Simulation summary

H-covered GaN(0001) with a 2×2 N-adatom reconstruction, neutral Ca atom on Ga's site, 1.05 nm² simulation cell; r2SCAN+rVV10 (remark: this method missed its lab check; the polar slab has an unscreened field); segregation energy from the fifth atomic layer to the top atomic layer (a site that bears an adatom) (negative if favourable) -2.42 eV; segregation energy from the fifth to the third atomic layer (negative if favorable) -1.60 eV
clean GaN(000-1)-2×2 with Ga adatoms, neutral O atom on N's site, 1.05 nm² cell; RPBE//r2SCAN+rVV10 (remark: r2SCAN+rVV10 missed its lab check; includes a rearrangement of the surface; the polar slab has an unscreened field; the reference has a trapped carrier, so it depends on that one's depth); segregation energy from the fifth atomic layer to the top atomic layer (a site that bears an adatom) (negative if favourable) -0.71 eV; segregation energy from the fifth to the third atomic layer (negative if favorable) -0.62 eV